Simulation summary

Crystal & Case & Method & Remark & C_Q(⁶⁷Zn) [MHz] \\
\hline
amorphous form of InGaZnO₄ & Zn atom (bonded to 5 O at 2.00 to 2.29 Å), pristine, quenched model 6 & LAK on r²SCAN geometries & such values missed their lab check; a learned potential made the glass & 10.0 \\
amorphous InGaZnO_x (In/Ga/Zn molar ratio 1/1/2) & Zn atom (bonded to 3 O and 1 H; to 5 O without the defect; 1.67 Å from the defect) at an O vacancy holding one H (charge +1; as H on metal; the missing O was bonded to 1 Ga and 2 Zn; nearest metals Zn at 1.7 Å, Zn at 1.8 Å, Ga at 2.6 Å, Zn at 3.1 Å and Ga at 3.2 Å) & LAK on r²SCAN geometries & such values missed their lab check; a learned potential made the glass & 15.6 \\